Simulation summary

crystal, space group, system, functional, remark, result
chalcopyrite CuBSe2, I-42d, "Ru_Cu, 1 in 8", TPSS, doubtful, net spin moment of the cell 0.333 μB; largest spin moment on one atom 0.200 μB
discandium carbide, P-3m1, -, optPBE-vdW, -, density of states within about 0.4 eV of the Fermi level 0.845 states/eV per atom
LaAgAl4Ge2, R-3m, "(10-10) surface, 6.1 Å film", HISS, doubtful: it includes the strain energy of another functional's geometry, surface energy 1.20 J/m²
UMn4P2, P42/mnm, "(001) surface, 8.9 Å film", MACE-MPA-0 (machine-learned potential), -, surface energy 2.07 J/m²
ordered Sb2Se1.5Te1.5, Cm, "isolated sheet, 2 layers", rev-vdW-DF2, doubtful, ionization energy 5.28 eV
Ni5AuCu2In4, P3m1, -, GGA-PBEsol, -, density of states within about 0.4 eV of the Fermi level 0.516 states/eV per atom
MnAu6Ag2 intermetallic, C2/m, -, GGA-PBEsol, without LO-TO splitting, highest zone-center phonon 167 cm⁻¹
MnFeIr2Co2Ga2, P-4m2, -, GGA-PBEsol, -, lattice constant a 4.142 Å; lattice constant c 5.841 Å
CaCd2 intermetallic, P63/mmc, "(10-10) face, 5.1 Å film", GGA-PBEsol, doubtful, density of states within about 0.2 eV of the Fermi level 0.727 states/eV per atom
BaCa3Pd intermetallic, P63/mmc, "(10-10) face, 21.1 Å film", r2SCAN+SOC, doubtful: it includes the strain energy of another functional's geometry, surface energy 0.39 J/m²
Y3Co intermetallic, Pnma, "(0 0 1) face, 15.4 Å film", r²SCAN, -, surface energy 1.19 J/m²
lanthanum chromium arsenide (LaCrAs2), R-3m, "(11-20) face, 6.0 Å film", r²SCAN, -, work function 3.62 eV
layered perovskite strontium orthotitanate, -, "Gd_Ti, 1 in 5", PET-OMat-S (machine-learned potential), -, substitution energy 2.83 eV
Ta6Nb5 intermetallic, C2/m, "neutral V_Nb (next to 3 Nb and 5 Ta), 33-atom cell", GGA-PBEsol, -, density of states within about 0.4 eV of the Fermi level 1.295 states/eV per atom
copper(II) tantalate, Immm, "Al_Cu (site 2 of 2), 1 in 4", r²SCAN, -, lattice constant a 7.440 Å; lattice constant b 7.562 Å; lattice constant c 7.551 Å; mean distance from the doped site to its 4 nearest neighbours 1.907 Å; change in volume per atom -0.135 %
ordered Sn0.3Ge0.1Si0.6, Cm, "neutral V_Si (site 6 of 6), 30-atom cell", HSE06, -, theoretical gap between filled and empty levels 0.000 eV